Within DFT (r2SCAN), oxygen vacancy with incorporated hydrogen near the interface between amorphous Al2O3 and the amorphous SiO2 beneath it (1.2 Å from interface 2 on the amorphous Al2O3 side) (remark: one site in one model; a lower structure may be missing; the passivant doesn't stay bonded at the defect; includes a wider rearrangement of the stack; an unsure charge correction; not checked against measurements) is found to have a binding energy (positive if bound) relative to interstitial H 4.3 Å into the amorphous SiO2 (Fermi level at the VBM of amorphous Al2O3) of -0.45 eV.